DFT results

yttrium indium iridium oxide (Y₃InIr₄O₁₄) (R3̄m) by HSE06 → V/N 11.6 A^3/atom
Sr3AlO (Pm-3m) by BLYP → V/N 29.0 A^3/atom